Computed values

r²SCAN+rVV10 with HSE06 band edges run on P42/mnm IrO2(100) on Fd-3m MgSc2S4(110) (remark: this method failed a lab check: a barrier's change between two metals on one substrate) finished: barrier height ΦBn = 1.89 eV, barrier height ΦBp = 0.721 eV
r²SCAN+rVV10 with HSE06 band edges run on CrSb(10-10)/AgLaOS(001) (remark: this method failed a lab check: a barrier's change between two metals on one substrate) finished: barrier height ΦBn = 1.97 eV, barrier height ΦBp = 0.424 eV
r²SCAN+rVV10 with HSE06 band edges run on Pd(100)/Cu2O(110) (remark: this method failed a lab check: a barrier's change between two metals on one substrate) finished: barrier height ΦBn = 1.10 eV, barrier height ΦBp = 0.850 eV
r²SCAN+rVV10 with HSE06 band edges run on Ag(110)/RbSmS2(0001), lattice match 2 (remark: this method failed a lab check: a barrier's change between two metals on one substrate; 4f levels left out) finished: barrier height ΦBn = 2.83 eV, barrier height ΦBp = 0.263 eV
r²SCAN+rVV10 with HSE06 band edges run on Fm-3m Ir(100) on P4/nmm BaZrN2(001) (remark: this method failed a lab check: a barrier's change between two metals on one substrate) finished: barrier height ΦBn = 0.787 eV, barrier height ΦBp = 1.20 eV
r²SCAN with HSE06 band edges run on Ni3Si on SiGe(110) finished: barrier height ΦBn = 0.666 eV, barrier height ΦBp = 0.369 eV
r²SCAN+rVV10 with HSE06 band edges run on TaC(100)/LuNbO4(110) (remark: this method failed a lab check: a barrier's change between two metals on one substrate) finished: barrier height ΦBn = 1.09 eV, barrier height ΦBp = 4.11 eV
r²SCAN+rVV10 with HSE06 band edges run on WN(10-12)/BaWO4(001) (remark: this method failed a lab check: a barrier's change between two metals on one substrate) finished: barrier height ΦBn = 1.71 eV, barrier height ΦBp = 4.50 eV